| formula | system | theory | remark | result |
|---|---|---|---|---|
| aluminum arsenide | arsenic-site oxygen adjacent to arsenic-site carbon, charge 0, atom: C with 4 Al at 1.94 to 2.03 Å, part of the defect | r2SCAN ΔSCF | such values missed their lab check; one k-point can split like atoms by about 0.3 eV | C 1s XPS chemical shift vs. C on the As site (q = -1) 0.46 eV; C 1s initial-state CLS vs. C_As (q = -1) 0.45 eV; final-state contribution to the C 1s core-level shift relative to C on the As site in charge state -1 0.01 eV |
| clean GaAs(110) surface | C atom (in C2H6Al; bonded to 3 H and Al; C-Al 1.97 Å) of the adsorbed product of the step AlMe3 → AlMe2* + Me*, areal coverage of 0.74 per square nanometer | r2SCAN ΔSCF on r2SCAN+rVV10 geometries | not checked against measurements; the product may have lower forms | ΔBE(C 1s) vs. C bonded to 3 H and Al in AlMe3(g) -1.09 eV; initial-state contribution to the C 1s core-level shift relative to C bonded to 3 H and Al in gas-phase AlMe3 0.98 eV; C 1s core-level shift, final-state (screening) term, referenced to C bound to 3 H and Al in gaseous Al(CH3)3 -2.07 eV |
| cubic diamond (carbon) | substitutional technetium, charge -1, atom: C with 3 C at 1.50 Å and 1 Tc at 1.82 Å, 1.8 Å from the defect | PBEsol ΔSCF on r2SCAN geometries | such values missed their lab check; one k-point can split like atoms by about 0.3 eV | EB(C 1s) − EB(C 1s, perfect crystal) -2.67 eV |
| hydroxyl-terminated α-Al2O3(0001) at a bridging OH coverage of 15.3 nm⁻² | C atom (in C4H12N2Sb; bonded to 3 H and N; one of 4 alike) of the adsorbed product of the step O-H* + Sb(NMe2)3 → O-Sb(NMe2)2* + HNMe2, areal coverage of 0.73 per square nanometer | PBEsol ΔSCF on r2SCAN+rVV10 geometries | not checked against measurements; the product may have lower forms; less sure, as electrons probably drifted into a level that the hole pulls down | core-level C 1s binding-energy shift (relative to C bonded to 3 H and N in gaseous Sb(NMe2)3) -0.79 eV |
| amorphous HfO2 with 6.7 OH per nm² | C atom (in C4H10O3P; bonded to 2 H, C and P) of reacted BuPO3H2 (split into C4H10O3P (on Hf) and H (on O)), coverage 0.42 per nm² | r2SCAN ΔSCF on r2SCAN+rVV10 geometries | not checked against measurements; one small patch, and a learned potential made the glass; other products may be lower | core-level C 1s binding-energy shift (relative to C bonded to 2 H, C and P in gaseous BuPO3H2) -1.38 eV; initial-state part of the C 1s shift (relative to C bonded to 2 H, C and P in gaseous BuPO3H2) -0.39 eV; final-state (screening) part of the C 1s shift (relative to C bonded to 2 H, C and P in gaseous BuPO3H2) -0.99 eV |
| AlN(0001), with three F for every four top Al atoms | C atom (bonded to 3 H and N; C-N 1.52 Å) of intact adsorbed SiMe3(NMe2), coverage 1.00 per nm² | PBEsol ΔSCF on r2SCAN+rVV10 geometries | not checked against measurements; the slab has an unscreened polarization field; a bond of the surface opens | C 1s binding energy shift vs. C bound to 3 H and N in gas-phase DMATMS -0.25 eV |
| bare InP(110) | C atom (bonded to 3 H and Si; one of 3 alike) of intact adsorbed SiMe3(NMe2), coverage 0.68 per nm² | PBEsol ΔSCF on r2SCAN+rVV10 geometries | not checked against measurements | C 1s binding energy shift vs. C bound to 3 H and Si in gas-phase DMATMS -0.25 eV |
| Mo(110)-(2×1) with 0.5 ML of O in threefold hollow sites | C atom (in C3H8N; bonded to 3 H and C) of reacted Zr(NEtMe)4 (split into C9H24N3Zr (on Mo and O) and C3H8N (on Mo)), areal coverage of 0.55 per square nanometer | PBEsol ΔSCF on r2SCAN+rVV10 geometries | not checked against measurements; other products may be lower | core-level C 1s binding-energy shift (relative to C bonded to 3 H and C in gaseous Zr(NEtMe)4, after adding the adsorbate-free surface's work function) -0.25 eV |
| Cu(111) (clean surface) | C atom (bonded to 2 H and 2 C; one of 2 alike) of intact adsorbed BuNH2, areal coverage of 1.14 per square nanometer | r2SCAN ΔSCF on r2SCAN+rVV10 geometries | not checked against measurements; the hole is probably overscreened in this small cell | core-level C 1s binding-energy shift (relative to C bonded to 2 H and 2 C in gaseous BuNH2, a mean over 2 such atoms, after adding the adsorbate-free surface's work function) -0.53 eV; final-state (screening) part of the C 1s shift (relative to C bonded to 2 H and 2 C in gaseous BuNH2, a mean over 2 such atoms, after adding the adsorbate-free surface's work function) -1.73 eV |
| distorted form of the adsorbate-free c-TaN(100) surface | C atom (bonded to 2 C and 2 Co) of intact adsorbed dicobalt hexacarbonyl tert-butylacetylene, areal coverage of 0.65 per square nanometer | r2SCAN ΔSCF on r2SCAN+rVV10 geometries | not checked against measurements; the thin slab distorts; the surface is metastable, as it has a lower form; a lower magnetic state wasn't used; partly dissociated, with a bond stretched by over 18%; the slab is probably too thin, so it may be 0.4 eV off | core-level C 1s binding-energy shift (relative to C bonded to 2 C and 2 Co in gaseous CCTBA, after adding the adsorbate-free surface's work function) -3.34 eV; initial-state part of the C 1s shift (relative to C bonded to 2 C and 2 Co in gaseous CCTBA, after adding the adsorbate-free surface's work function) -1.33 eV; final-state (screening) part of the C 1s shift (relative to C bonded to 2 C and 2 Co in gaseous CCTBA, after adding the adsorbate-free surface's work function) -2.01 eV |
| Ir(111) (clean surface) | C atom (in C11H10Co2O5; bonded to 2 C and 2 Co) of the adsorbed product of the step CCTBA → CO* + C11H10Co2O5* (CCTBA dissociates at its Co-C bond), areal coverage of 0.98 per square nanometer | RPBE ΔSCF on r2SCAN+rVV10 geometries | not checked against measurements; the product may have lower forms | core-level C 1s binding-energy shift (relative to C bonded to 2 C and 2 Co in gaseous CCTBA, after adding the adsorbate-free surface's work function) -1.33 eV |
| hydroxyl-covered anatase TiO2(001) with a terminal OH density of 4.7 × 10¹⁴ cm⁻² | C atom (in C4H11O3Ti; bonded to 3 H and C; one of 2 alike) of the adsorbed product of the step O-Ti(OEt)3* + H2O → O-Ti(OH)(OEt)2* + EtOH (earlier: Ti(OEt)4 monomer binds at O-H and loses OEt as EtOH), areal coverage of 0.78 per square nanometer | HSE06 ΔSCF on r2SCAN+rVV10 geometries | not checked against measurements; the real surface's full reconstruction is left out; the product may have lower forms | core-level C 1s binding-energy shift (relative to C bonded to 3 H and C in gaseous Ti(OEt)4) -0.46 eV |
| SiO2 on 4H-SiC(11-20) | C atom (bonded to 1 H at 1.09 Å and 3 Si at 1.85 to 1.88 Å; bonded to the added H; 2.2 Å into the 4H-SiC from the interface) at a Si vacancy with added 2 H (charge -1; spin moment 1 μB; 2.1 Å into the 4H-SiC from the interface) in a stack | HSE06 ΔSCF | atoms' shifts narrowly missed their lab check; one small model of the interface; the mean of any spin-split line | ΔBE(C 1s) vs. the interior average of defect-free 4H-SiC -0.50 eV |
| ZrO2(-111) (monoclinic, hydroxylated, bridging OH at 4.5 nm⁻²) | C atom (bonded to 2 H and 2 C; one of 2 alike) of intact adsorbed butanal, areal coverage of 0.75 per square nanometer | HSE06 ΔSCF on r2SCAN+rVV10 geometries | not checked against measurements; a bond of the surface opens | core-level C 1s binding-energy shift (relative to C bonded to 2 H and 2 C in gaseous butanal, a mean over 2 such atoms) -1.32 eV |
| NH2/NH-terminated β-Si3N4(0001) with 6.0 NH2 nm⁻² and 6.0 NH nm⁻² | C atom (in C7H9Ru; bonded to H, 2 C and Ru; one of 4 alike) of the adsorbed product of the step N-H* + Ru(EtCp)2 → N-Ru(EtCp)* + EtCpH, areal coverage of 0.67 per square nanometer | PBEsol ΔSCF on r2SCAN+rVV10 geometries | not checked against measurements; the product may have lower forms | core-level C 1s binding-energy shift (relative to C bonded to H, 2 C and Ru in gaseous Ru(EtCp)2, the lower in binding energy of 2 such) -1.22 eV |
| α-cristobalite SiO2(101) surface with 4.9 single silanol groups per nm² | C atom (in C3H9O4Si; bonded to 3 H and C) of the adsorbed product of the step O-SiHMe(OEt)* + O3 → O-SiMe(OEt)(OOOH)* (earlier: SiHMe(OEt)2 binds at O-H and loses OEt as EtOH), areal coverage of 0.61 per square nanometer | r2SCAN ΔSCF on r2SCAN+rVV10 geometries | not checked against measurements; the product may have lower forms | core-level C 1s binding-energy shift (relative to C bonded to 3 H and C in gaseous SiHMe(OEt)2) -0.11 eV; initial-state part of the C 1s shift (relative to C bonded to 3 H and C in gaseous SiHMe(OEt)2) 0.55 eV; final-state (screening) part of the C 1s shift (relative to C bonded to 3 H and C in gaseous SiHMe(OEt)2) -0.66 eV |
| clean TiN(100) surface | C atom (in C9H17N2Zr; bonded to 3 H and N; one of 4 alike) of the adsorbed product of the step ZrCp(NMe2)3 → Zr(C5H5)(NMe2)2* + NMe2*, areal coverage of 0.86 per square nanometer | RPBE ΔSCF on r2SCAN+rVV10 geometries | not checked against measurements; the program warned about the relaxation's electronic state; the product may have lower forms; the hole is probably overscreened in this small cell | C 1s BE shift (adsorbate-free surface WF added, ref. C bonded to 3 H and N in ZrCp(NMe2)3 gas) -1.75 eV |
| hydroxylated wurtzite ZnO(0001), with 5.6 bridging OH per nm² | C atom (in C10H14InO4; bonded to 3 H and C; one of 4 alike) of the adsorbed product of the step O-H* + In(acac)3 → O-In(acac)2* + Hacac, coverage 0.92 per nm² | HSE06 ΔSCF on r2SCAN+rVV10 geometries | not checked against measurements; the slab has an unscreened polarization field; the product may have lower forms | core-level C 1s binding-energy shift (relative to C bonded to 3 H and C in gaseous In(acac)3) -1.32 eV |
| Pd(111) (clean surface) | C atom (bonded to 2 H, C and S) of intact adsorbed EtSH, areal coverage of 0.95 per square nanometer | PBEsol ΔSCF on r2SCAN+rVV10 geometries | not checked against measurements | core-level C 1s binding-energy shift (relative to C bonded to 2 H, C and S in gaseous EtSH, after adding the adsorbate-free surface's work function) -1.27 eV |
| bare Pt(111) | C atom (in C5H5Co; bonded to H, 2 C and Co; one of 5 alike) of the adsorbed product of the step Co(C5H5)(CO)* → Co(C5H5)* + CO* (earlier: CoCp(CO)2 dissociates at its bond to CO), coverage 0.94 per nm² | PBEsol ΔSCF on r2SCAN+rVV10 geometries | not checked against measurements; the program warned about the relaxation's electronic state; the product may have lower forms | core-level C 1s binding-energy shift (relative to C bonded to H, 2 C and Co in gaseous CoCp(CO)2, after adding the adsorbate-free surface's work function) -1.19 eV |
| Cl-terminated Si(100)-(2×1) (one Cl per dimer atom) | C atom (in C6H18AlN3; bonded to 3 H and N; C-N 1.49 Å; one of 2 alike) of reacted Al(NMe2)3 (turned into C6H18AlClN3 (with Cl from the slab, on Si)), areal coverage of 0.85 per square nanometer | PBEsol ΔSCF on r2SCAN+rVV10 geometries | not checked against measurements; other products may be lower | C 1s CLS (reference: C bonded to 3 H and N in gas-phase Al(N(CH3)2)3) -0.59 eV |
| Ru(0001) with 1 ML of H in fcc sites | C atom (in a molecule with no bond to the surface; bonded to 3 H and C; one of 2 alike) of intact adsorbed AlMe2(OiPr), areal coverage of 0.99 per square nanometer | RPBE ΔSCF on r2SCAN+rVV10 geometries | not checked against measurements; at best metastable, as a reacted form is lower | core-level C 1s binding-energy shift (relative to C bonded to 3 H and C in gaseous AlMe2(OiPr), after adding the adsorbate-free surface's work function) -1.39 eV |
| TaC(001)/monoclinic HfO2(001)/TaC(001) | C atom (bonded to 6 Ta at 2.18 to 2.24 Å; 3.1 Å from the defect's centre; 2.2 Å into the electrode from the electrode's outer plane) at a C vacancy (4.4 Å into the electrode from the electrode's outer plane) in a stack | PBEsol ΔSCF on r2SCAN geometries | atoms' shifts narrowly missed their lab check; one small model of the interface; the stack has a lower, rebuilt form | C 1s chemical shift relative to the same atom in the absence of the defect 0.12 eV; initial-state C 1s binding energy shift relative to the same atom in the defect-free structure 0.06 eV; final-state relaxation contribution to the C 1s BE shift vs. the same atom with no defect 0.06 eV |
| p(2×2) asymmetric-dimer reconstruction of clean Ge(100) | C atom (bonded to 3 H and C) of intact adsorbed Pt(MeCp)Me3, areal coverage of 0.78 per square nanometer | r2SCAN ΔSCF on r2SCAN+rVV10 geometries | not checked against measurements; partly dissociated, with a bond stretched by over 18%; at best metastable, as a reacted form is lower | core-level C 1s binding-energy shift (relative to C bonded to 3 H and C in gaseous Pt(MeCp)Me3) -0.98 eV; initial-state part of the C 1s shift (relative to C bonded to 3 H and C in gaseous Pt(MeCp)Me3) 0.56 eV; final-state (screening) part of the C 1s shift (relative to C bonded to 3 H and C in gaseous Pt(MeCp)Me3) -1.54 eV |
| hydrogen-passivated Si0.5Ge0.5(100)-2×1 surface (one H on each dimer atom) | C atom (in C4H9O; bonded to 3 H and C; one of 3 alike) of reacted tBuOH (split into C4H9O (on Si) and H (on Ge)), areal coverage of 0.82 per square nanometer | r2SCAN ΔSCF on r2SCAN+rVV10 geometries | not checked against measurements; one random arrangement of the alloy; other products may be lower | core-level C 1s binding-energy shift (relative to C bonded to 3 H and C in gaseous tBuOH) -0.99 eV; initial-state part of the C 1s shift (relative to C bonded to 3 H and C in gaseous tBuOH) 0.43 eV; final-state (screening) part of the C 1s shift (relative to C bonded to 3 H and C in gaseous tBuOH) -1.42 eV |
| hydroxylated SnO2(110) surface of rutile carrying 4.7 terminal plus 4.7 bridging OH per nm² | C atom (in C4H10Ga; bonded to 3 H and C; one of 2 alike) of the adsorbed product of the step O-H* + GaEt3 → O-GaEt2* + C2H6, areal coverage of 0.78 per square nanometer | PBEsol ΔSCF on r2SCAN+rVV10 geometries | not checked against measurements; the product may have lower forms | shift in carbon 1s binding energy from that of carbon bonded to 3 H and one C in gaseous triethylgallium (TEG) -0.91 eV |
| clean GaN(10-10) surface | C atom (bonded to H and 2 C; one of 4 alike) of intact adsorbed MgCp2, areal coverage of 1.01 per square nanometer | r2SCAN ΔSCF on r2SCAN+rVV10 geometries | not checked against measurements; partly dissociated, with a bond stretched by over 18% | C 1s XPS chemical shift vs. C bonded to H, 2 C and Mg in gaseous Cp2Mg -0.51 eV; C 1s initial-state shift with respect to C bound to H, 2 C and Mg in the gas-phase MgCp2 molecule 1.08 eV; final-state part of the C 1s XPS binding-energy shift relative to C bonded to H, 2 C and Mg in isolated MgCp2 -1.59 eV |
| clean NiSi(010) (Pnma setting, b the shortest axis) | C atom (bonded to H and 2 C, and to Si of the surface; one of 2 alike) of intact adsorbed CoCp(CO)2, areal coverage of 0.89 per square nanometer | r2SCAN ΔSCF on r2SCAN+rVV10 geometries | not checked against measurements; the thin slab distorts; the surface is metastable, as it has a lower form; partly dissociated, with a bond stretched by over 18% | core-level C 1s binding-energy shift (relative to C bonded to H, 2 C and Co in gaseous CoCp(CO)2, after adding the adsorbate-free surface's work function) -2.39 eV; initial-state part of the C 1s shift (relative to C bonded to H, 2 C and Co in gaseous CoCp(CO)2, after adding the adsorbate-free surface's work function) -0.06 eV; final-state (screening) part of the C 1s shift (relative to C bonded to H, 2 C and Co in gaseous CoCp(CO)2, after adding the adsorbate-free surface's work function) -2.33 eV |
| Rh(111) (clean surface) | C atom (bonded to O and Co; one of 2 alike) of intact adsorbed dicobalt hexacarbonyl tert-butylacetylene, areal coverage of 1.01 per square nanometer | RPBE ΔSCF on r2SCAN+rVV10 geometries | not checked against measurements; partly dissociated, with a bond stretched by over 18%; at best metastable, as a reacted form is lower | core-level C 1s binding-energy shift (relative to C bonded to O and Co in gaseous CCTBA, a mean over 6 such atoms, after adding the adsorbate-free surface's work function) -2.48 eV |
| 4H-silicon carbide | carbon-site fluorine adjacent to silicon-site arsenic, 4H polytype, charge 0, on the Si site with 4 C at 1.89 to 1.90 Å and the C site with 4 Si at 1.89 Å, atom: C with 3 Si at 1.86 to 1.90 Å and 1 As at 2.00 Å, 2.0 Å from the defect | r2SCAN ΔSCF | such values missed their lab check | C 1s XPS chemical shift vs. the equivalent site in the defect-free crystal 0.22 eV; C 1s core-level shift with respect to the site-averaged pristine bulk value 0.24 eV; initial-state term of ΔEB(C 1s) (defective minus perfect crystal, same site) 0.49 eV; final-state term of the C 1s CLS (referenced to the equivalent site in the defect-free bulk) -0.27 eV |